First-principles data

PbMo3O6(PO4)2 in P21/m was studied in r2SCAN+U, where its calculated bandgap energy equals 1.8 eV. MgSnS<sub>2</sub> in Pnma was studied in evGW0, where its calculated bandgap energy equals 3.1 eV. When SnSe2 (P-3m1) is measured, the band gap is 1.02 eV. Within hybrid DFT (HSE06), SnSe<sub>2</sub> in I-42d is found to have a calculated bandgap energy of 2.0 eV. Within DFT (r2SCAN), ZnBe<sub>3</sub>Se<sub>4</sub> (110) in Pmn2<sub>1</sub> is found to have a surface formation energy of 0.5 J/m^2.